Task: estimate the TASK result for zinc titanium nitride (I-42d).
Answer: conduction-band effective mass 0.75 mₑ

Q: What does HISS+SOC give for BaTlO6I (P312)?
A: The conduction-band effective mass is 0.47 mₑ.

Task: estimate the DFT (r2SCAN) result for AgAlSeS (Cc).
Answer: conduction-band effective mass 0.20 mₑ

Q: What does DFT-PBEsol give for Ca$_3$AlO$_4$F (I4/mcm)?
A: The conduction-band effective mass is 0.44 mₑ.

Q: What does DFT (r2SCAN) give for Hf$_2$SnS$_4$Se$_2$ (Cm) (remark: doubtful)?
A: The conduction-band effective mass is 0.67 mₑ.

Q: What does MS1 give for strontium monoaluminate (Ama2)?
A: The conduction-band effective mass is 0.45 mₑ.

Task: estimate the DFT-PBEsol result for CaBi$_2$ZrO$_6$ (R-3).
Answer: conduction-band effective mass 0.59 mₑ

Q: What does DFT-PBEsol give for KRb3Ag4Se4 (I4mm)?
A: The conduction-band effective mass is 0.11 mₑ.